θ-CuAl2 (101)[010] symmetric tilt grain boundary with Cl replacing Al, 1.08 solute atoms per nm² / r²SCAN (remark: not checked against measurements; a lower structure of the clean boundary exists) / segregation energy from the same sort of site in bulk CuAl2 (negative if bound) (most stable site) -1.12 eV